Simulation summary

PET-OMAD-S (machine-learned potential) predicts that AlAs₄Ga₃ in Pmm2, no. 25 (under uniaxial strain of +2% in the [100] direction) has a volume of 23.0 Å³/atom.

r2SCAN predicts that PbGe in P63mc has a volume of 31.8 Å³/atom.